DFT results

vdW-DF2 run on Sn3InLa12 (P4/mmm, #123), As substitutional on Sn (site 1 of 2), on 1 of 6 sublattice sites (remark: doubtful: it includes the strain energy of another functional's geometry) finished: substitutional energy = -0.12 eV
r2SCAN-L run on Al5Ag6 (Cm, #8), Pb substitutional on Al (next to 4 Ag and 8 Al), on 1 of 15 sublattice sites (remark: doubtful: it includes the strain energy of another functional's geometry) finished: substitutional energy = 1.23 eV
HSE06+D3(BJ) run on SbP5 (Cm, #8), As substitutional on P (site 2 of 5), on 1 of 30 sublattice sites (remark: doubtful: it includes the strain energy of another functional's geometry) finished: substitutional energy = 0.07 eV
DFT (r2SCAN) run on Pt2Ti3Si3 (Cmcm, #63), Nb substitutional on Ti (15-fold site), on 1 of 18 sublattice sites finished: substitutional energy = 0.33 eV
rev-vdW-DF2 run on β-tungsten disilicide, As substitutional on Si, on 1 of 18 sublattice sites (remark: doubtful: it includes the strain energy of another functional's geometry) finished: substitutional energy = 1.78 eV
SCAN+rVV10 run on scheelite-type zirconium orthosilicate, Au substitutional on Zr, on 1 of 8 sublattice sites (remark: doubtful: it includes the strain energy of another functional's geometry) finished: substitutional energy = 14.46 eV
DFT (r2SCAN) run on Cu3PS4 (Pmn21), Se substituting for S (site 1 of 3), 1 in 16 finished: substitutional energy = 0.48 eV
optB88-vdW run on IrNiCuS4 (Imma, #74), Co substitutional on Ni, on 1 of 4 sublattice sites (remark: doubtful: it includes the strain energy of another functional's geometry) finished: substitutional energy = -0.31 eV
DFT-LDA run on C15 Laves phase Pt2Ba, Pd substitutional on Pt, on 1 of 16 sublattice sites (remark: doubtful: it includes the strain energy of another functional's geometry) finished: substitutional energy = 0.19 eV
DFT (r2SCAN) run on AlNi4Ca2Si3 (C222, #21), Sb substitutional on Si (4-fold site), on 1 of 9 sublattice sites finished: substitutional energy = 0.21 eV
DFT-LDA run on Ga3PtFe2U3 (P3, #143), Au substitutional on Fe (next to 6 Ga and 3 U), on 1 of 6 sublattice sites (remark: doubtful) finished: substitutional energy = 0.24 eV
PET-MAD-S 1.6 (machine-learned potential) run on Nb14MoIn (P4/mmm), V substituting for Nb (site 2 of 5), 1 in 28 finished: substitutional energy = 0.31 eV